Simulation summary

r2SCAN+rVV10 gives XeF2 adsorbed on bare Ru(0001) (coverage 0.99 per nm², reacted: split into Xe (on Ru) and 2 × F (on Ru), 2 Xe-F bonds opened) a closest bonding distance of adsorbate Xe to surface Ru of 2.93 Å and a closest bonding distance of adsorbate F to surface Ru of 2.22 Å.